- Pt2S2SeTe (Cm), (010) surface, 5.6 Å film: GGA-PBE (remark: doubtful: it includes the strain energy of another functional's geometry) surface energy σ 0.83 J/m²
- TiNbO4 (Cmmm), (100) surface, 13.2 Å film: PET-OMat-S (machine-learned potential) surface energy σ 0.50 J/m²
- InAg₂ (No. 166), (11-20) surface plane, 7.8 Å thick film: GGA-PBE surface energy σ 0.48 J/m²
- YTh3 (Pm-3m), (111) surface, 8.6 Å film: r²SCAN+D3(BJ) surface energy σ 1.23 J/m²
- HfCo₂Si₂ (No. 139), (100) surface plane, 7.4 Å thick film: MACE-MPA-0 (machine-learned potential) surface energy σ 2.41 J/m²
- NiCoFe (No. 44), (100) surface plane, 6.2 Å thick film: PET-OMat-S (machine-learned potential) surface energy σ 2.38 J/m²
- NiPdSi₂ (No. 11), (010) surface plane, 3.4 Å thick film: GGA-PBE surface energy σ 1.43 J/m²
- ordered Hg₀.₅Zn₀.₅Se (No. 186), (10-10) surface plane, 3.7 Å thick film: PET-OMAD-S (machine-learned potential) surface energy σ 0.23 J/m²